{"compound": "BaSrZnGe", "space_group": "R3m", "method": "PET-OMat-S (machine-learned potential)", "arithmetic mean of the Voigt and Reuss shear moduli [GPa]": 7.60, "aggregate Young's modulus Y (VRH) [GPa]": 20.35, "elastic stiffness c11 [GPa]": 56.79, "elastic stiffness c12 [GPa]": 9.03, "elastic stiffness c13 [GPa]": 7.90, "elastic stiffness c33 [GPa]": 32.56}
{"compound": "TiNb5Fe4Pd2", "space_group": "I4/mmm", "method": "MACE-MPA-0 (machine-learned potential)", "arithmetic mean of the Voigt and Reuss shear moduli [GPa]": 38.64, "aggregate Young's modulus Y (VRH) [GPa]": 108.0, "highest zone-center phonon frequency of the computed cell [cm^-1]": 286.1, "E_mix (ref. Ti3Fe2Pd and Nb3Fe2Pd, both P4/mmm) [meV atom⁻¹]": -12.30, "VRH Poisson's ratio": 0.398, "polycrystalline P-wave velocity [km s⁻¹]": 5.096}
{"compound": "Zr4Ta4CuAu3", "space_group": "#107", "method": "EAM (force field)", "remark": "doubtful: it relaxed to a cell whose proportions differ from the given one's by over 8%", "arithmetic mean of the Voigt and Reuss shear moduli [GPa]": 40.80, "aggregate Young's modulus Y (VRH) [GPa]": 111.7, "elastic stiffness c11 [GPa]": 212.7, "elastic stiffness c12 [GPa]": 89.76, "elastic stiffness c13 [GPa]": 126.0, "elastic stiffness c33 [GPa]": 168.6}
{"compound": "Fe2CoPd3", "space_group": "#10", "method": "EAM (force field)", "arithmetic mean of the Voigt and Reuss shear moduli [GPa]": 57.61, "aggregate Young's modulus Y (VRH) [GPa]": 156.4, "VRH Poisson's ratio": 0.357, "polycrystalline P-wave velocity [km s⁻¹]": 5.042, "isotropic aggregate V_S [km s⁻¹]": 2.375, "θ_D^el [K]": 336.1}
{"compound": "Sn2GeSi7", "space_group": "R3m", "method": "PET-OMAD-S (machine-learned potential)", "arithmetic mean of the Voigt and Reuss shear moduli [GPa]": 36.94, "aggregate Young's modulus Y (VRH) [GPa]": 94.42, "elastic stiffness c11 [GPa]": 125.4, "elastic stiffness c12 [GPa]": 45.52, "elastic stiffness c13 [GPa]": 39.72, "elastic stiffness c33 [GPa]": 137.9}
{"compound": "In3B3AlAs7", "space_group": "R3m", "method": "MACE-MPA-0 (machine-learned potential)", "arithmetic mean of the Voigt and Reuss shear moduli [GPa]": 20.76, "aggregate Young's modulus Y (VRH) [GPa]": 56.33, "elastic stiffness c11 [GPa]": 93.97, "elastic stiffness c12 [GPa]": 47.94, "elastic stiffness c13 [GPa]": 47.05, "elastic stiffness c33 [GPa]": 120.5}
{"compound": "Mg5PdAl", "space_group": "#123", "method": "PET-OMat-S (machine-learned potential)", "arithmetic mean of the Voigt and Reuss shear moduli [GPa]": 25.17, "aggregate Young's modulus Y (VRH) [GPa]": 65.10, "elastic stiffness c11 [GPa]": 88.10, "elastic stiffness c12 [GPa]": 25.41, "elastic stiffness c13 [GPa]": 44.61, "elastic stiffness c33 [GPa]": 66.31}
{"compound": "TaNbW6", "space_group": "P4/mmm", "method": "PET-OMat-S (machine-learned potential)", "arithmetic mean of the Voigt and Reuss shear moduli [GPa]": 107.3, "aggregate Young's modulus Y (VRH) [GPa]": 283.9, "elastic stiffness c11 [GPa]": 405.0, "elastic stiffness c12 [GPa]": 208.7, "elastic stiffness c13 [GPa]": 184.3, "elastic stiffness c33 [GPa]": 430.7}